Simulation summary

compound	space group	system	theory	remark	result
Hf1 N2 Ti1	Pmmn	-	MS2	-	density of states within about 0.2 eV of the Fermi level 0.353 states/eV per atom
Cr2 Ti1	Fd3̄m	under 12 GPa pressure	WC	-	density of states within about 0.2 eV of the Fermi level 0.526 states/eV per atom
Ag1 Al4 Cu2	Cmmm	at the lattice parameters of RhCu₂Al₄	WC	-	density of states within about 0.2 eV of the Fermi level 0.275 states/eV per atom
C2 Hf1 N2 W3	R3̄m	-	OFR2	-	density of states within about 0.2 eV of the Fermi level 0.573 states/eV per atom
Co2TiSi2	I4/mmm	on the lattice of Co2HfSi2	HSE06	-	density of states within about 0.2 eV of the Fermi level 0.334 states/eV per atom
Ge2 Ni2 Yb1	I4/mmm	-	PBEsol	doubtful: two programs disagree under PBEsol	density of states within about 0.2 eV of the Fermi level 0.623 states/eV per atom
Mo3 Nb4 Ru1	Pmmm	+2% equibiaxial strain in (001)	AM05	-	density of states within about 0.2 eV of the Fermi level 0.617 states/eV per atom
Al2 Cu1 Ni3	P3m1	-	HSE06	-	density of states within about 0.2 eV of the Fermi level 0.404 states/eV per atom; shear modulus (Hill average) 53.38 GPa; Young's modulus (Hill average) 142.8 GPa; elastic constant C11 219.4 GPa; elastic constant C12 102.9 GPa; elastic constant C13 97.54 GPa
NbCo2Si	Fm-3m	-	PBEsol	-	density of states within about 0.2 eV of the Fermi level 1.126 states/eV per atom; mean Fermi velocity 1.840 10⁵ m/s; spin polarisation near the Fermi level -61.11 %; largest spin moment on one atom 0.776 μB
TiLiAu	I4mm	-	r2SCAN	not the ground state	density of states within about 0.2 eV of the Fermi level 0.546 states/eV per atom; mean Fermi velocity 3.579 10⁵ m/s; spin polarisation near the Fermi level 38.26 %; largest spin moment on one atom 0.759 μB
Co4 Cu3	I4/mmm	at the lattice parameters of Co₄Pt₃	LDA	-	density of states within about 0.2 eV of the Fermi level 1.124 states/eV per atom; spin polarisation near the Fermi level -67.12 %; largest spin moment on one atom 1.625 μB
In1 Pd3 Sn2	P6̄m2	under 4 GPa pressure	r2SCAN	-	density of states within about 0.2 eV of the Fermi level 0.438 states/eV per atom
Pt1 Rh1 Ru6	P6̄m2	at the lattice parameters of RhCo₆Pt	TPSS	-	density of states within about 0.2 eV of the Fermi level 0.782 states/eV per atom
Ag3 Ru1 Sc4	P4/mmm	-	LDA	-	density of states within about 0.2 eV of the Fermi level 0.807 states/eV per atom
Ag1 Au1 Ce2 Ge2	P3m1	-	PBEsol+SOC	-	density of states within about 0.2 eV of the Fermi level 2.819 states/eV per atom; largest spin moment on one atom 0.775 μB; largest orbital moment on one atom, in size 0.623 μB
In1 N1 Sc2 Y1	P4/mmm	+3% equibiaxial strain in (100)	HSE06	-	density of states within about 0.2 eV of the Fermi level 0.426 states/eV per atom
Cu2 Se5 Sr2 Ti1	C2/m	-	PBEsol	-	density of states within about 0.2 eV of the Fermi level 0.218 states/eV per atom
Ba1 Pt4 Y1	F4̄3m	-	optPBE-vdW	-	density of states within about 0.2 eV of the Fermi level 0.726 states/eV per atom
Co1 Pt1 Si2	Pmc2₁	-	TM	-	density of states within about 0.2 eV of the Fermi level 0.230 states/eV per atom
Ir7 Sn1	Fm3̄m	+0.8% uniaxial strain parallel to [110]	PBEsol	-	density of states within about 0.2 eV of the Fermi level 0.808 states/eV per atom; energy relative to the unstrained cell 1.328 meV/atom; uniaxial stress, positive in tension 3.650 GPa
Ni1 Pd4 Ru4	I4/mmm	-	LDA	-	density of states within about 0.2 eV of the Fermi level 1.471 states/eV per atom
ZrCu4Cd	F-43m	-	HSE06	-	density of states within about 0.2 eV of the Fermi level 0.139 states/eV per atom; shear modulus (Hill average) 62.03 GPa; Young's modulus (Hill average) 159.6 GPa; elastic constant C11 191.5 GPa; elastic constant C12 91.18 GPa; elastic constant C44 71.49 GPa
Ba1 Se3 W1	Pm3̄m	-	r2SCAN	-	density of states within about 0.2 eV of the Fermi level 0.525 states/eV per atom; shear modulus (Hill average) 28.17 GPa; Young's modulus (Hill average) 75.96 GPa; elastic constant C11 112.7 GPa; elastic constant C12 68.95 GPa; elastic constant C44 33.37 GPa
Ag3 Cu3 In2	R3̄m	-	PBEsol	doubtful: the k-mesh, or the interpolation on it, may be too coarse	density of states within about 0.2 eV of the Fermi level 0.303 states/eV per atom